Calculated properties

crystal & case & functional & remark & result \\
\hline
Ti-doped polar orthorhombic ZrO$_{2}$ (Pca2₁) with Ti on 6.25% of cation sites & ε$_{biax}$ = +3%, (001) film, one Zr$_{30}$Ti$_{2}$O$_{64}$ SQS, monodomain, axes: 1 long, 3 along P (P = 0 in fluorite) & DFT-LDA & not checked against measurements & stiffness tensor element c$_{11}$ 204 GPa; stiffness tensor element c$_{22}$ 339 GPa; stiffness tensor element c$_{33}$ 327 GPa; stiffness tensor element c$_{23}$ 108 GPa; stiffness tensor element c$_{13}$ 70 GPa; stiffness tensor element c$_{12}$ 48 GPa \\
lithium- and titanium-codoped wurtzite AlN, with 2.08% and 4.17% of cation sites occupied, respectively & σ = 0, monodomain, single SQS configuration, Al$_{45}$Ti$_{2}$LiN$_{48}$ & r²SCAN & not checked against measurements & stiffness tensor element c$_{11}$ 387 GPa; stiffness tensor element c$_{12}$ 137 GPa; stiffness tensor element c$_{13}$ 109 GPa; stiffness tensor element c$_{33}$ 348 GPa; stiffness tensor element c$_{44}$ 118 GPa \\
wurtzite Al0.75Sc0.25N with Ca on 4.17% of the cation sites and O on 4.17% of the anion sites & stress-free, one quasi-random Al34Sc12Ca2N46O2 cell, single domain & GGA-PBEsol & not checked against measurements & stiffness tensor element c$_{11}$ 294 GPa; stiffness tensor element c$_{12}$ 142 GPa; stiffness tensor element c$_{13}$ 124 GPa; stiffness tensor element c$_{33}$ 210 GPa; stiffness tensor element c$_{44}$ 93 GPa \\
magnesium- and silicon-codoped wurtzite AlN, with 16.7% and 16.7% of cation sites occupied, respectively & (0001) thin film under 0% biaxial strain, one quasirandom Al$_{32}$Mg$_{8}$Si$_{8}$N$_{48}$ supercell, monodomain state & DFT-LDA & not checked against measurements & stiffness tensor element c$_{11}$ 365 GPa; stiffness tensor element c$_{12}$ 136 GPa; stiffness tensor element c$_{13}$ 110 GPa; stiffness tensor element c$_{33}$ 336 GPa; stiffness tensor element c$_{44}$ 107 GPa \\
polar orthorhombic (Pca21) HfO2 with Gd on 12.5% of the cation sites and compensating vacancies on 3.12% of the O sites & (001) film at -2% biaxial strain, one quasi-random Hf28Gd4O62 cell, single domain, axis 1 the long one and 3 along the polarization as counted from fluorite & DFT-LDA & not checked against measurements & stiffness tensor element c$_{11}$ 412 GPa; stiffness tensor element c$_{22}$ 401 GPa; stiffness tensor element c$_{33}$ 427 GPa; stiffness tensor element c$_{23}$ 160 GPa; stiffness tensor element c$_{13}$ 156 GPa; stiffness tensor element c$_{12}$ 202 GPa \\
polar orthorhombic (Pca21) Hf0.5Zr0.5O2 with Se on 3.12% of the anion sites & mechanically free, single Hf$_{16}$Zr$_{16}$O$_{62}$Se$_{2}$ SQS, monodomain, long axis as 1, polarization as 3, sign of P taken from the fluorite reference & GGA-PBEsol & not checked against measurements & stiffness tensor element c$_{11}$ 352 GPa; stiffness tensor element c$_{22}$ 331 GPa; stiffness tensor element c$_{33}$ 328 GPa; stiffness tensor element c$_{23}$ 122 GPa; stiffness tensor element c$_{13}$ 111 GPa; stiffness tensor element c$_{12}$ 165 GPa \\
polar orthorhombic (Pca21) Hf0.5Zr0.5O2 with Mg on 6.25% of the cation sites and compensating vacancies on 3.12% of the O sites & (001) film at 0% biaxial strain, one quasi-random Hf15Zr15Mg2O62 cell, single domain, axis 1 the long one and 3 along the polarization as counted from fluorite & GGA-PBEsol & not checked against measurements & stiffness tensor element c$_{11}$ 337 GPa; stiffness tensor element c$_{22}$ 368 GPa; stiffness tensor element c$_{33}$ 377 GPa; stiffness tensor element c$_{23}$ 128 GPa; stiffness tensor element c$_{13}$ 107 GPa; stiffness tensor element c$_{12}$ 137 GPa \\
wurtzite GaN with Sc on 8.33% of the cation sites & (0001) film at -1% biaxial strain, one quasi-random Ga44Sc4N48 cell, single domain & DFT-LDA & not checked against measurements & stiffness tensor element c$_{11}$ 354 GPa; stiffness tensor element c$_{12}$ 154 GPa; stiffness tensor element c$_{13}$ 117 GPa; stiffness tensor element c$_{33}$ 380 GPa; stiffness tensor element c$_{44}$ 86 GPa \\